| Formula | Case | Method | Remark | Result |
|---|---|---|---|---|
| reaction Mo(CH2CHCH2)Cp(CO)2* → Mo(CH2CHCH)Cp(CO)2* + H* on Mo(110) | - | rev-vdW-DF2 | this method missed its lab check; it probably has a faster way to split | activation energy (Ea) relative to the adsorbed reactant state 0.79 eV; TS energy vs. gas-phase reactant -4.38 eV |
| surface step Mo(CO)(ads) → Mo(ads) + CO(ads) on Mo₃Si(110) with Si termination | - | optB88-vdW//rev-vdW-DF2 | the same calculation in rev-vdW-DF2 missed its lab check; an earlier saddle may be higher | activation energy (Ea) relative to the adsorbed reactant state 0.40 eV |
| CH₃NCH* → CH₃N* + CH* on Al/Rh-terminated RhAl(110) | - | rev-vdW-DF2 | this method missed its lab check | activation energy (Ea) relative to the adsorbed reactant state 1.52 eV |
| CHCHCCCH(a) → CHCHCCC(a) + H(a) on NiSi(111)-Ni/Si | - | rev-vdW-DF2 | this method missed its lab check | activation energy (Ea) relative to the adsorbed reactant state 1.98 eV |
| NH₂* → NH* + H* over Ru(0001) with a NH precoverage of 9.8 per nm² | supercell area of 1.02 nm² | optB88-vdW//rev-vdW-DF2 | the same calculation in rev-vdW-DF2 missed its lab check on clean surfaces' barriers; the layer rearranges into a higher form than its reference, and a lower one may exist; the barrier may be too high, as the path starts above the reactants' lowest state | activation energy (Ea) relative to the adsorbed reactant state 1.24 eV |
| the reaction Si2H6* → SiH3SiH2* + H* on Si-terminated tetragonal MoSi2(112) | - | rev-vdW-DF2 | this method missed its lab check | activation energy (Ea) relative to the adsorbed reactant state 0.42 eV; TS energy vs. gas-phase reactant 0.03 eV |
| CH₂CCH₂(a) → CH₂CCH(a) + H(a) on IrAl(110)-Al/Ir | - | optB88-vdW//rev-vdW-DF2 | the same calculation in rev-vdW-DF2 missed its lab check | activation energy (Ea) relative to the adsorbed reactant state 0.73 eV; TS energy vs. gas-phase reactant -0.99 eV |
| the reaction Ti(N(CH3)2)Cl* → Ti(N(CH3)2)* + Cl* on Si-terminated C49-TiSi2(021) (axes a < c < b) | - | optB88-vdW//rev-vdW-DF2 | the same calculation in rev-vdW-DF2 missed its lab check | activation energy (Ea) relative to the adsorbed reactant state 0.80 eV |
| CCHCHCCHCHCH₂CO* → CCHCHCCHCHCHCO* + H* on Rh(211) | - | r2SCAN+rVV10//rev-vdW-DF2 | the same calculation in rev-vdW-DF2 missed its lab check; the slab's lower magnetic state isn't used | activation energy (Ea) relative to the adsorbed reactant state 0.73 eV |
| reaction H2* → 2 H* on Sc/Si-terminated ScSi(010) (axes c < a < b) | - | rev-vdW-DF2 | this method missed its lab check; the program warned about an electronic state | activation energy (Ea) relative to the adsorbed reactant state 0.59 eV; TS energy vs. gas-phase reactant 0.37 eV |
| the reaction Ru(chd)* → Ru* + chd* on Al-terminated RuAl(100) | chd: 1,3-cyclohexadiene | RPBE//rev-vdW-DF2 | only an estimate, as no saddle converged | activation energy (Ea) relative to the adsorbed reactant state 1.76 eV |
| dissociation step *H₂ → 2 *H on the (111) facet of Al₃Sc terminated by both Al and Sc | - | r2SCAN+rVV10//rev-vdW-DF2 | the same calculation in rev-vdW-DF2 missed its lab check; DFT didn't follow the whole path | activation energy (Ea) relative to the adsorbed reactant state 0.43 eV; TS energy vs. gas-phase reactant 0.13 eV |
| the reaction AlHBr* → AlBr* + H* on Al-terminated Al3Ta(110) | - | RPBE//rev-vdW-DF2 | the top lies below the separated reactants or products | activation energy (Ea) relative to the adsorbed reactant state 0.46 eV |
| CH₃CH(CH₃)O ligand loss from Al(CH₃CH(CH₃)O)I* to give AlI* and CH₃CH(CH₃)O* on the Al-terminated (110) surface of Al₃Ti | - | r2SCAN+rVV10//rev-vdW-DF2 | the same calculation in rev-vdW-DF2 missed its lab check; the saddle has no imaginary mode on a rigid slab | activation energy (Ea) relative to the adsorbed reactant state 0.87 eV |
| decomposition of adsorbed cyclo[CCH₂CHCHCHCH₂CH₂CH] to adsorbed cyclo[CCHCH₂CH₂CHCHCHCH] and adsorbed H on Si-terminated IrSi(011) (cell axes b < a < c) | - | rev-vdW-DF2 | this method missed its lab check | activation energy (Ea) relative to the adsorbed reactant state 0.58 eV |
| dissociation of adsorbed SiN(CH₃)₂ into adsorbed N(CH₃)₂ and an adsorbed Si atom on Si-terminated Mo₅Si₃(110) | - | RPBE//rev-vdW-DF2 | - | activation energy (Ea) relative to the adsorbed reactant state 1.50 eV |
| SiHN(C(CH₃)(NCH₃))(CH₃)(a) fragmentation to SiN(C(CH₃)(NCH₃))(CH₃)(a) + H(a) on (111)-oriented NiSi₂ with a terminating layer of Si | - | r2SCAN+rVV10//rev-vdW-DF2 | the same calculation in rev-vdW-DF2 missed its lab check | activation energy (Ea) relative to the adsorbed reactant state 0.46 eV |
| SiCl₂CH₃* → SiClCH₃* + Cl* on Co(0001) | - | RPBE//rev-vdW-DF2 | - | activation energy (Ea) relative to the adsorbed reactant state 0.08 eV |
| Al(CH₂CHCH₂)Cl(a) → Al(CH₂CHCH₂)(a) + Cl(a) on NiAl(110)-Al/Ni | - | RPBE//rev-vdW-DF2 | - | activation energy (Ea) relative to the adsorbed reactant state 0.67 eV |
| decomposition of surface-bound SiH₃OC(CH₃)(CHC(CH₃)(O)) to adsorbed acetylacetonate and adsorbed SiH₃ on nickel (111) | acac: acetylacetonate | optB88-vdW//rev-vdW-DF2 | the same calculation in rev-vdW-DF2 missed its lab check; a lower, chelated state may have been missed; the path may rise further; it probably has a faster way to split; only an estimate, as no saddle converged | activation energy (Ea) relative to the adsorbed reactant state 0.20 eV |
| SiHI₂(a) → SiI₂(a) + H(a) on CoSi(100)-Co/Si | - | optB88-vdW//rev-vdW-DF2 | the same calculation in rev-vdW-DF2 missed its lab check | activation energy (Ea) relative to the adsorbed reactant state 0.03 eV |
| cleavage of CH₂CH* into CH₂* and CH* on MnP-type RhSi(011) terminated by Si (axis convention b < a < c) | - | optB88-vdW//rev-vdW-DF2 | the same calculation in rev-vdW-DF2 missed its lab check | activation energy (Ea) relative to the adsorbed reactant state 1.67 eV |
| reaction Ti(N(CH3)2)2(NH2)Cl2* → Ti(N(CH3)2)2(NH)Cl2* + H* on N/Ti-terminated TiN(100) | - | r2SCAN+rVV10//rev-vdW-DF2 | the same calculation in rev-vdW-DF2 missed its lab check | activation energy (Ea) relative to the adsorbed reactant state 1.19 eV |
| CCHCHO* → CCHCO* + H* on Ir(111) | - | r2SCAN+rVV10//rev-vdW-DF2 | the same calculation in rev-vdW-DF2 missed its lab check | activation energy (Ea) relative to the adsorbed reactant state 0.68 eV |
| the reaction SiHBr3* → SiBr3* + H* on Si-terminated TaSi2(10-12) | - | RPBE//rev-vdW-DF2 | the saddle is mainly another motion than the bond's breaking; the reactant is unbound in this method, so this means little | activation energy (Ea) relative to the adsorbed reactant state 0.18 eV |
| the reaction HCOOH* → COOH* + H* on W(110) | - | optB88-vdW//rev-vdW-DF2 | the same calculation in rev-vdW-DF2 missed its lab check | activation energy (Ea) relative to the adsorbed reactant state 0.59 eV; TS energy vs. gas-phase reactant -1.22 eV |
| MoO(NH)Cl₄* dissociation to MoO(NH)Cl₃* and Cl* on the Mo/N termination of β-Mo₂N(001) | - | optB88-vdW//rev-vdW-DF2 | the same calculation in rev-vdW-DF2 missed its lab check | activation energy (Ea) relative to the adsorbed reactant state 0.02 eV |
| the reaction SiClN(CH3)2* → SiN(CH3)2* + Cl* on Ru/Si-terminated CsCl-type RuSi(110) | - | rev-vdW-DF2 | this method missed its lab check | activation energy (Ea) relative to the adsorbed reactant state 0.80 eV |
| reaction Ti(C2H5)CpCl2* → TiCpCl2* + C2H5* on Al-terminated γ-TiAl(110) | - | rev-vdW-DF2 | this method missed its lab check; the program warned about an electronic state; the barrier may be far too high, as the path may not begin at the reactant's lowest pose | activation energy (Ea) relative to the adsorbed reactant state 1.26 eV |
| reaction Cu(hfac)2* → Cu(CF3C(O)CC(CF3)O)(hfac)* + H* on Al-terminated θ-CuAl2(001) | hfac: hexafluoroacetylacetonate | RPBE//rev-vdW-DF2 | the surface itself rearranges; it probably has a faster way to split | activation energy (Ea) relative to the adsorbed reactant state 2.33 eV; TS energy vs. gas-phase reactant -0.94 eV |
| cleavage of hydrogen from surface-bound CH₂NHC, with CH₂NC and H both staying adsorbed, on CoSi₂(111) terminated by silicon | - | optB88-vdW//rev-vdW-DF2 | the same calculation in rev-vdW-DF2 missed its lab check | activation energy (Ea) relative to the adsorbed reactant state 1.36 eV |
| surface reaction CNH₂(ads) → NH₂(ads) + C(ads) on Ni-terminated δ-Ni₂Si(100) (indexed with b < a < c) | - | RPBE//rev-vdW-DF2 | the surface itself rearranges | activation energy (Ea) relative to the adsorbed reactant state 1.36 eV |